Simulation summary

Within DFT-PBEsol, MgGeO2 (space group R-3m) (remark: without LO-TO splitting) is found to have a top optical phonon of 486 cm-1.
CoRuSi2 (space group P4/mmm) (lattice parameters set to RuCoAl2 values) was studied in DFT-PBE, where its density of states within about 0.2 eV of the Fermi level equals 0.648 states/eV per atom, its mean Fermi velocity equals 3.002 10⁵ m/s, its shear modulus (Hill average) equals 48.42 GPa, its Young's modulus (Hill average) equals 132.0 GPa, its elastic constant C11 equals 271.9 GPa and its elastic constant C12 equals 111.5 GPa.
In3N2P (space group P3m1) was studied in DFT-PBE (remark: doubtful: it includes the strain energy of another functional's geometry), where its energy of formation equals 0.13 eV/atom.
Cu2AgPt (space group I-4m2) was studied in AM05, where its density of states within about 0.2 eV of the Fermi level equals 0.353 states/eV per atom and its mean Fermi velocity equals 7.443 10⁵ m/s.
Within PET-OMat-S (machine-learned potential), SrAlSiH (space group P3m1) is found to have a volume of 19.1 Å³/atom.
zinc-blende boron arsenide (+2.25% equibiaxial strain in (001), other strain components zero) was studied in PBE+D3, where its energy relative to the unstrained cell equals 13.75 meV/atom and its mean in-plane stress, positive in tension equals 6.843 GPa.
Within DFT-PBE, AlIn2P2As (space group P3m1) is found to have a volume of 25.4 Å³/atom.
Within DFT-PBE, Rh3ScB (space group Pm-3m) is found to have a density of states within about 0.2 eV of the Fermi level of 0.676 states/eV per atom.